Computed values

Calculations on Fr4RuO4 [I4/m] with r2SCAN+rVV10 yield an enthalpy of formation of -1.35 eV atom⁻¹. With r²SCAN, we obtain for TiNbCrMn [F-43m] a logarithmic volume derivative of the magnetic moment of 3.79 and a bulk modulus under hydrostatic loading of 153 GPa. With r2SCAN+rVV10, we obtain for MgGe2Te3 [Immm] a modulus of rigidity of 37.2 GPa, a modulus of elasticity of 90.8 GPa, a ν of 0.22, a volumetric mass density of 5.82 g/cm3, a bulk modulus under hydrostatic loading of 53.9 GPa and an A^U of 0.95. Calculations on C13H10O5 [P-1] with r2SCAN+rVV10 yield an average QTAIM atomic volume of C of 9.3 Å^3, an average QTAIM atomic volume of H of 5.9 Å^3 and an average QTAIM atomic volume of O of 17.1 Å^3.